{"formula": "amorphous Ga2O3", "case": "O atom (bonded to 3 Ga; 2.28 Å from the defect) at interstitial H (charge -1; as H on metal; nearest metals Ga at 1.6 Å, Ga at 1.8 Å, Ga at 2.8 Å, Ga at 2.8 Å and Ga at 3.0 Å)", "xc": "r²SCAN", "remark": "not checked against measurements; a learned potential made the glass; usually not the lowest form at this charge; includes a lasting rearrangement of the glass; without the cell's charged background, about 0.2 eV higher per unit of positive charge; with the core hole its sign may differ", "initial-state O 1s binding-energy shift (relative to its element's mean in the defect-free film) [eV]": -0.75, "initial-state O 1s binding-energy shift (relative to the same atom without the defect) [eV]": -0.16}
{"formula": "amorphous phase of In-Ga-Zn-O with 1:3:2 cation stoichiometry", "case": "O atom (bonded to 1 In, 2 Ga and 1 Zn; 3.66 Å from the defect) at interstitial H (charge -1; as H on metal; nearest metals Zn at 1.8 Å, In at 2.0 Å, Zn at 2.6 Å, Ga at 2.8 Å and Ga at 2.9 Å)", "xc": "r²SCAN", "remark": "not checked against measurements; a learned potential made the glass; usually not the lowest form at this charge; without the cell's charged background, about 0.2 eV higher per unit of positive charge; with the core hole its sign may differ", "initial-state O 1s binding-energy shift (relative to its element's mean in the defect-free film) [eV]": 0.19, "initial-state O 1s binding-energy shift (relative to the same atom without the defect) [eV]": -0.10}
{"formula": "amorphous In-Ga oxide (In:Ga = 1:2)", "case": "O atom (bonded to 1 In and 2 Ga; 3.99 Å from the defect) (the higher in shift of 2 such) at an O vacancy holding two H (charge 0; as two H on metals; the missing O was bonded to 3 Ga; nearest metals Ga at 1.9 Å, Ga at 2.3 Å, Ga at 2.4 Å, Ga at 2.9 Å and Ga at 3.0 Å)", "xc": "r²SCAN", "remark": "not checked against measurements; a learned potential made the glass; with the core hole its sign may differ", "initial-state O 1s binding-energy shift (relative to its element's mean in the defect-free film) [eV]": 0.45, "initial-state O 1s binding-energy shift (relative to the same atom without the defect) [eV]": 0.05}
{"formula": "amorphous phase of In-Ga-Zn-O with 2:1:3 cation stoichiometry", "case": "O atom (bonded to 4 In; 3.09 Å from the defect) at an O vacancy (charge 0; the missing O was bonded to 3 In and 1 Zn; nearest metals In at 1.7 Å, Zn at 1.9 Å, In at 2.5 Å, In at 2.6 Å and In at 3.2 Å)", "xc": "r²SCAN", "remark": "not checked against measurements; a learned potential made the glass; includes a lasting rearrangement of the glass; with the core hole its sign may differ", "initial-state O 1s binding-energy shift (relative to its element's mean in the defect-free film) [eV]": 0.17, "initial-state O 1s binding-energy shift (relative to the same atom without the defect) [eV]": -0.06}
{"formula": "amorphous phase of In-Ga-Zn-O with 5:1:6 cation stoichiometry", "case": "O atom (bonded to 1 In and 3 Zn; 3.03 Å from the defect) at an O vacancy holding two H (charge +2; as one H on metal and a hydroxyl; the missing O was bonded to 4 Zn; nearest metals Zn at 1.9 Å, Zn at 1.9 Å, Zn at 2.0 Å, Zn at 2.0 Å and Ga at 3.6 Å)", "xc": "r²SCAN", "remark": "not checked against measurements; a learned potential made the glass; without the cell's charged background, about 0.2 eV higher per unit of positive charge; with the core hole its sign may differ", "initial-state O 1s binding-energy shift (relative to its element's mean in the defect-free film) [eV]": 0.35, "initial-state O 1s binding-energy shift (relative to the same atom without the defect) [eV]": 0.14}
{"formula": "a-In-Zn-O (cation ratio In:Zn = 1:2)", "case": "O atom (bonded to 1 In and 3 Zn; 2.51 Å from the defect) at interstitial H (charge -1; as H on metal; nearest metals Zn at 1.6 Å, Zn at 1.7 Å, In at 2.8 Å, Zn at 2.8 Å and Zn at 3.3 Å)", "xc": "r²SCAN", "remark": "not checked against measurements; a learned potential made the glass; usually not the lowest form at this charge; without the cell's charged background, about 0.2 eV higher per unit of positive charge; with the core hole its sign may differ", "initial-state O 1s binding-energy shift (relative to its element's mean in the defect-free film) [eV]": -0.09, "initial-state O 1s binding-energy shift (relative to the same atom without the defect) [eV]": -0.28}
{"formula": "amorphous phase of In-Ga-Zn-O with 2:3:1 cation stoichiometry", "case": "O atom (bonded to 1 In and 2 Ga; 3.82 Å from the defect) at interstitial H (charge -1; as H on metal; nearest metals Ga at 1.9 Å, Ga at 2.0 Å, In at 2.0 Å, Zn at 2.6 Å and In at 3.3 Å)", "xc": "r²SCAN", "remark": "not checked against measurements; a learned potential made the glass; usually not the lowest form at this charge; without the cell's charged background, about 0.2 eV higher per unit of positive charge; with the core hole its sign may differ", "initial-state O 1s binding-energy shift (relative to its element's mean in the defect-free film) [eV]": 0.26, "initial-state O 1s binding-energy shift (relative to the same atom without the defect) [eV]": -0.27}
{"formula": "amorphous In-Ga-Zn oxide (In:Ga:Zn = 1:2:1)", "case": "O atom (bonded to 1 In and 2 Ga; 2.78 Å from the defect) at interstitial H (charge +1; as a hydroxyl; nearest metals Ga at 2.3 Å, Ga at 2.6 Å, In at 2.7 Å, Ga at 2.8 Å and In at 3.0 Å)", "xc": "r²SCAN", "remark": "not checked against measurements; a learned potential made the glass; without the cell's charged background, about 0.2 eV higher per unit of positive charge; with the core hole its sign may differ", "initial-state O 1s binding-energy shift (relative to its element's mean in the defect-free film) [eV]": -0.05, "initial-state O 1s binding-energy shift (relative to the same atom without the defect) [eV]": 0.34}